We ran RPBE on rescaled PBEsol geometries on a freestanding NW (wire axis ∥ [110], D = 1.91 nm) of cobalt aluminide (CoAl) (Pm-3m, no. 221) (102 atoms per unit cell, composition Al51Co51, T = 300 K, transport along the wire axis) (remark: not checked against measurements; the k-mesh may miscount a channel) and found that its ballistic conductance is 12.0 G₀, its ballistic conductance per cross-sectional area is 0.311 ×10¹⁵ S/m², its ratio to the bulk's ballistic conductance per area is 0.744, its ratio to the bulk's conductivity (at the same constant relaxation time) is 0.320 and its share of the ballistic conductance in the majority spin channel is 49 %.
We ran PBEsol on rescaled r2SCAN geometries on a freestanding NW (wire axis ∥ [001], D = 0.42 nm) of zirconium disilicide (ZrSi2) (Cmcm, no. 63) (3 atoms per unit cell, composition ZrSi2, T = 300 K, transport along the wire axis) (remark: not checked against measurements; another spin state competes) and found that its ballistic conductance is 1.88 G₀, its ballistic conductance per cross-sectional area is 1.08 ×10¹⁵ S/m², its ratio to the bulk's ballistic conductance per area is 2.86, its ratio to the bulk's conductivity (at the same constant relaxation time) is 1.77 and its share of the ballistic conductance in the majority spin channel is 73 %.